Simulation summary

* monoclinic praseodymium niobate, 600 K: r2SCAN cubic forces at classical thermal displacements percent of harmonic 20, four phonon percent of heat carrying phonons scattering 28, tunnelling percent of conductivity 31
* CdBeTe2 in I-42d, 600 K: r2SCAN+rVV10 cubic forces at classical thermal displacements percent of harmonic 29, four phonon percent of heat carrying phonons scattering 22, tunnelling percent of conductivity 4
* CaAl12Si4O27 in P-3, 300 K: r2SCAN cubic forces at classical thermal displacements percent of harmonic 11, four phonon percent of heat carrying phonons scattering 4, tunnelling percent of conductivity 11
* In3GaSb4 in P-43m, at 600 K: r2SCAN+rVV10 cubic forces at classical thermal displacements percent of harmonic 26, four phonon percent of heat carrying phonons scattering 30, tunnelling percent of conductivity 3
* Ba5PtSe4 in I4/mmm, at 600 K: r2SCAN+rVV10 cubic forces at classical thermal displacements percent of harmonic 28, four phonon percent of heat carrying phonons scattering 24, tunnelling percent of conductivity 9
* Mn3Pd5 in Cmmm, at 600 K: r2SCAN cubic forces at classical thermal displacements percent of harmonic 25, four phonon percent of heat carrying phonons scattering 14, tunnelling percent of conductivity 12
* CuFe5O8 in F-43m, 600 K: r2SCAN+U cubic forces at classical thermal displacements percent of harmonic 25, four phonon percent of heat carrying phonons scattering 16, tunnelling percent of conductivity 14
* MgPdO3 in R3c, at 600 K: r2SCAN cubic forces at classical thermal displacements percent of harmonic 19, four phonon percent of heat carrying phonons scattering 5, tunnelling percent of conductivity 3